Computed values

Q: What does r²SCAN+rVV10 give for SnTiS4 (P2/m)?
A: The reflectance (450 nm) is 27 %, the reflectance (550 nm) is 36 %, the reflectance (633 nm) is 35 % and the reflectance (650 nm) is 34 %.

Q: What does r²SCAN+U shifted to the HSE06 gap give for CoNdB5O10 (P21/c)?
A: The refractive index at long wavelengths is 1.76, the electronic permittivity is 3.09, the refractive index at 589 nm is 1.77, the birefringence at long wavelengths is 0.040, the birefringence at 589 nm is 0.042 and the Abbe number is 68.

Task: estimate the r²SCAN+rVV10 result for InY3P (Pnma).
Answer: field gradient Vzz (In) 14.5 ×10²¹ V/m², field gradient's asymmetry (In) 0.27, quadrupole coupling size (In) 271 MHz, highest NQR line (In) 44.9 MHz, field gradient Vzz (P) 0.90 ×10²¹ V/m² and field gradient's asymmetry (P) 0.11

Q: What does DFT (r2SCAN) give for VHfSi (Pnma)?
A: The interband ε2 (3 eV) is 17 and the interband ε2 (5 eV) is 8.5.